compound; symmetry; case; method; remark; result
Fe3La2; P-3m1; -; r2SCAN + SOC; -; "La orbital moment for magnetization along the c axis -0.023 Bohr magnetons; μ_orb of La (spins ∥ a) -0.016 Bohr magnetons"
PbI2/BiTeCl bilayer; -; -; r2SCAN+rVV10 with HSE06 band edges; -; conduction band offset (PbI2 relative to BiTeCl) 1.530 eV
As2Se2S; C2/m; n-type conduction; HSE06 + SOC; -; max. power factor/τ (Seebeck magnitude ≥ 100 μV/K, T = 900 K) 31 ×10¹⁰ W/(m K² s)
CoZr4; I4/m; -; r²SCAN; -; "Curie transition temperature 234 K; spin wave stiffness D 304 meV Å²; micromagnetic exchange stiffness 1.7 pJ/m"
2H-barium nickelate; -; Y_Ba, defect formation energy minimized over growth conditions; r2SCAN with HSE06 band edges; further charges may be stable; E_form (E_F at midgap) 1.44 eV
SrRhO3; Cmcm; -; r²SCAN; -; "Curie transition temperature 148 K; spin wave stiffness D 166 meV Å²; micromagnetic exchange stiffness 1.1 pJ/m"
Pb2ZrTiO6 (100) (I4mm) [perovskite (110)] with an YPtSb (110) (F-43m) overlayer; -; -; r2SCAN+rVV10 with HSE06 band edges; this method missed its lab check; conduction band offset (YPtSb relative to Pb2ZrTiO6) 0.42 eV
PbS (111) (Fm-3m) with a Rb2SnCl6 (111) (Fm-3m) overlayer; -; -; r2SCAN+rVV10 with HSE06 band edges; this method missed its lab check; conduction band offset (Rb2SnCl6 relative to PbS) -0.18 eV
IrRhRuV; Pmmm; -; r²SCAN; -; "modulus of the ruthenium nuclear quadrupole coupling e²Qq/h 13.9 MHz; zz component of the Ir electric-field-gradient tensor in its principal axis system -3.32 ×10²¹ V/m²; asymmetry parameter η of the Ir EFG tensor 0.13"
AlIr5La2B2; P4/mbm; -; r²SCAN; -; "zz component of the B electric-field-gradient tensor in its principal axis system 0.17 ×10²¹ V/m²; asymmetry parameter η of the B EFG tensor 0.40; modulus of the boron nuclear quadrupole coupling e²Qq/h 0.170 MHz; B NQR frequency ν_NQR (highest line) 0.087 MHz"
AuCN (gold(I) cyanide); P6mm; -; r2SCAN+rVV10; -; "zz component of the Au electric-field-gradient tensor in its principal axis system -66.6 ×10²¹ V/m²; asymmetry parameter η of the Au EFG tensor 0.00; modulus of the gold nuclear quadrupole coupling e²Qq/h 880 MHz; Au NQR frequency ν_NQR (highest line) 440 MHz; zz component of the C electric-field-gradient tensor in its principal axis system -5.33 ×10²¹ V/m²"
GaCuPtBa; R3m; -; r²SCAN; -; "zz component of the Pt electric-field-gradient tensor in its principal axis system 30.4 ×10²¹ V/m²; asymmetry parameter η of the Pt EFG tensor 0.00"
AuLaSi; P-6m2; -; r²SCAN; -; "modulus of the gold nuclear quadrupole coupling e²Qq/h 566 MHz; Au NQR frequency ν_NQR (highest line) 283 MHz"
Au2CaF8; I422; -; r²SCAN; -; "rms vibrational amplitude of calcium along a single axis at T = 0 K 0.050 Å; rms vibrational amplitude of gold along a single axis at T = 0 K 0.034 Å; rms vibrational amplitude of fluorine along a single axis at T = 0 K 0.066 Å"
Bi4Ti3O12 (bismuth titanate); Pc; vanadium substitutional on titanium, Wyckoff position 2a (0.58, 0.25, 0.36); r2SCAN with HSE06 band edges; -; "E_c − ε(0/-1) 0.87 eV; E_c − ε(-1/-2) 0.47 eV"
Ga2V5Ti; P-4m2; -; r2SCAN + SOC; -; magnetocrystalline anisotropy energy 0.017 meV per magnetic atom